DFT results

rhombohedral Y₈GaSb₃Te₄ (space group R3̄m), neutral Ga_{Sb}, vs. pure elements, 32 atoms/cell by r2SCAN meta-GGA -> E_f 1.58 eV